Compound & Symmetry & Case & Functional & Result \\
\hline
NpS2 & P4/nmm & - & HSE06 & total magnetic moment per atom 1.26 μB/atom \\
tetragonal N₄Rb₂TiW & I-4 & - & r2SCAN+SOC & harmonic average of the effective mass of holes over crystal directions 0.708 m0 \\
rhombohedral ClGaS & R3m & on the lattice of AlSCl & M06-HF & calculated minimum vertical band gap 9.817 eV \\
orthorhombic C₃H₃BrO₂ & Cmc2₁ & - & rVV10 & median optical transition energy 7.733 eV \\
orthorhombic As₃Co₂Fe₂PPd₄ & Fmm2 & - & optB86b-vdW & near-Fermi-level density of states (DOS, window half-width ≈ 0.4 eV) 0.825 states/eV per atom \\
orthorhombic Cu₅Ir & Amm2 & - & PBEsol & formation energy per atom 0.08 eV/atom \\
MgZn4SSe4 & R3m & -1.5% biaxial strain in the (10-10) plane & r2SCAN & cell parameter along the c axis 48.46 Å; ρ 4.714 g/cm3; average nearest-neighbor distance ⟨dNN⟩ 2.411 Å; minimum first-shell distance around Se 2.430 Å; maximum first-shell Se–neighbour separation r_max 2.544 Å; out-of-plane strain normal to (10-10) 1.285 % \\
trigonal Ag₆Au₂In₃Pd & P3m1 & on the lattice of PdNi6Au2In3 & PBEsol & average nearest-neighbor distance ⟨dNN⟩ 2.610 Å; mean first-shell distance at the Ag site 2.719 Å \\
hexagonal Al₃PtTi₂ & P6₃/mmc & +1% biaxial strain in the (0001) plane & r2SCAN & calculated band gap Eg 0.00 eV \\
triclinic C₄H₂₀B₄Cl₂N₂O₆ & P-1 & at 3 GPa & revM06 & calculated band gap Eg 7.22 eV \\
tetragonal Al₂LaLuO₆ & P4/mmm & - & SevenNet-l3i5 (machine-learned potential) & volume per atom 10.5 Å^3/atom \\
trigonal Al₂Cd₂S₂Se₃ & P-3m1 & on the lattice of Mg2Al2S2Se3 & DD-RSH-CAM & calculated band gap Eg 1.72 eV \\